CdSb2O6 (P-31m), temperature: 300, carriers: electrons, doping: 19 by r²SCAN -> mobility of electrons at 300 K by AMSET along the second-best axis 100 cm²/(V s), share of polar phonons in the pure crystal's scattering of electrons at 300 K 98 %, rate at which polar phonons scatter electrons in the pure crystal at 300 K 66.2 per ps, mobility with 10¹⁹ electrons per cm³ at 300 K by AMSET 113 cm²/(V s), conductivity with 10¹⁹ electrons per cm³ at 300 K by AMSET 182 S/cm, peak figure of merit with electrons at 300 K for an assumed lattice 0.09